{"formula": "In2O3 in the amorphous phase", "case": "O atom (bonded to 3 In; 3.93 Å from the defect) at an O vacancy holding two H (charge +2; as one H on metal and a hydroxyl; the missing O was bonded to 4 In; nearest metals In at 2.1 Å, In at 2.5 Å, In at 2.8 Å, In at 2.9 Å and In at 3.5 Å)", "xc": "HSE06 on r2SCAN geometries", "remark": "such values missed their lab check; a learned potential made the glass", "¹⁷O quadrupolar coupling constant C_Q [MHz]": 4.96}
{"formula": "gaseous IrCp(py)", "case": "name: (cyclopentadienyl)(pyridine)iridium", "xc": "binary-encounter-Bethe (BEB) theory on Hartree-Fock orbitals with an ωB97M-V threshold", "remark": "not checked against measurements; Hartree-Fock's electronic state may differ from DFT's", "k_ion (Maxwellian electrons, kBT = 2 eV) [m³/s]": 1.2e-15, "k_ion (Maxwellian electrons, kBT = 3 eV) [m³/s]": 7.8e-15, "k_ion (Maxwellian electrons, kBT = 5 eV) [m³/s]": 4.3e-14, "k_ion (Maxwellian electrons, kBT = 10 eV) [m³/s]": 2e-13}